{"compound": "InGaZnO₄ in a low-density amorphous state at 4.75 g/cm³", "system": "In atom (bonded to 6 O; 3.39 Å from the defect) at an O vacancy holding one H (charge -1; as H on metal; the missing O was bonded to 3 In; nearest metals In at 2.0 Å, In at 2.2 Å, In at 2.3 Å, Ga at 3.2 Å and Zn at 3.6 Å)", "method": "HSE06 on r2SCAN geometries", "remark": "such values missed their lab check, which had only other elements; a learned potential made the glass; it may ionize in a larger cell; metals trap two of the electrons, and in HSE06 such forms are almost never as stable as charge +1", "quadrupole coupling C_Q of ¹¹⁵In [MHz]": -260}